DFT results

[DFT-PBEsol] (100) C49-titanium disilicide surface, 3.5 Å film: work function φ = 4.4 eV [experiment: TiSi2 (Fddd): work function 3.95 eV]
[DFT-PBEsol] rhombohedral PtTe [#166], neutral Pt(Te), 28-atom cell, Te-rich (remark: doubtful): E_form = 3.0 eV